First-principles data

Calculations on a (10-10) thin film of cadmium telluride (thickness of about 12 Å, with substitution of the outermost Te by S) with DFT-PBE yield an ionization energy of 5.5 eV.
With DFT-r2SCAN, we obtain for the (010) facet of PbZnO2 in P2_1/m (5.5 Å thick) an ionization energy of 5.3 eV.
Calculations on the (11-20) facet of cadmium metagermanate in R-3c (7.9 Å thick) with rev-vdW-DF2 yield an ionization energy of 6.8 eV.
With DFT-r2SCAN, we obtain for a sheet of PbPTe3 an ionization energy of 5.4 eV.
Calculations on a vanadium substitutional on Zr (next to 4 S and 4 Se) in a sheet of ZrSeS2 (1/8 substitution) with WC (remark: doubtful) yield an ionization energy of 5.3 eV.
With r2SCAN+D4, we obtain for a sheet of GaSe an ionization energy of 6.1 eV.
With rev-vdW-DF2, we obtain for the (010) surface of Ge5C3 in Cm (6.7 Å film) an ionization energy of 4.7 eV.
With DFT-PBEsol, we obtain for the (11-20) facet of lithium gallium selenide in R3m (16.2 Å thick) an ionization energy of 5.5 eV.